Calculated properties

Boltzmann equation in PET-MAD, on a structure that the potential relaxed and DFT didn't gives CuLuBaS3 [Cmcm, no. 63] (temperature: 300) an average lattice thermal conductivity at 300 K from the Boltzmann transport equation with a machine-learned potential of 3.16 W/m-K, a maximum directional lattice thermal conductivity κ_lat at T = 300 K (BTE with MLIP force constants) of 4.74 W/m-K, a min. principal κ_L (300 K, BTE, MLIP) of 2.04 W/m-K, a max/min LTC anisotropy at 300 K (MLIP-BTE) of 2.32, an isotropic average of κ_l at 300 K in the absence of isotopic disorder (MLFF-based Boltzmann transport calculation) of 3.19 W/m-K and a mode-averaged relative phonon linewidth ⟨Γ/ω⟩ (MLFF + BTE, 300 K) of 1.7 %.
Boltzmann equation in PET-MAD, on a structure that the potential relaxed and DFT didn't gives CoNi3NaO8 [P-3m1, no. 164] (temperature: 300) an average lattice thermal conductivity at 300 K from the Boltzmann transport equation with a machine-learned potential of 28.53 W/m-K, a maximum directional lattice thermal conductivity κ_lat at T = 300 K (BTE with MLIP force constants) of 42.26 W/m-K, a min. principal κ_L (300 K, BTE, MLIP) of 1.05 W/m-K, a max/min LTC anisotropy at 300 K (MLIP-BTE) of 40.07, an isotropic average of κ_l at 300 K in the absence of isotopic disorder (MLFF-based Boltzmann transport calculation) of 30.38 W/m-K and a mode-averaged relative phonon linewidth ⟨Γ/ω⟩ (MLFF + BTE, 300 K) of 0.6 %.
Boltzmann equation in PET-MAD, on a structure that the potential relaxed and DFT didn't gives YLaO3 [R3c, no. 161] (temperature: 300) an average lattice thermal conductivity at 300 K from the Boltzmann transport equation with a machine-learned potential of 6.98 W/m-K, a maximum directional lattice thermal conductivity κ_lat at T = 300 K (BTE with MLIP force constants) of 7.30 W/m-K, a min. principal κ_L (300 K, BTE, MLIP) of 6.33 W/m-K, a max/min LTC anisotropy at 300 K (MLIP-BTE) of 1.15, an isotropic average of κ_l at 300 K in the absence of isotopic disorder (MLFF-based Boltzmann transport calculation) of 6.98 W/m-K and a mode-averaged relative phonon linewidth ⟨Γ/ω⟩ (MLFF + BTE, 300 K) of 2.4 %.
Boltzmann equation in PET-MAD, on a structure that the potential relaxed and DFT didn't predicts that ThSr3As2Te2 [R-3m, no. 166] (temperature: 300) has an average lattice thermal conductivity at 300 K from the Boltzmann transport equation with a machine-learned potential of 3.37 W/m-K, a maximum directional lattice thermal conductivity κ_lat at T = 300 K (BTE with MLIP force constants) of 3.60 W/m-K, a min. principal κ_L (300 K, BTE, MLIP) of 2.91 W/m-K, a max/min LTC anisotropy at 300 K (MLIP-BTE) of 1.24, an isotropic average of κ_l at 300 K in the absence of isotopic disorder (MLFF-based Boltzmann transport calculation) of 3.39 W/m-K and a mode-averaged relative phonon linewidth ⟨Γ/ω⟩ (MLFF + BTE, 300 K) of 1.0 %.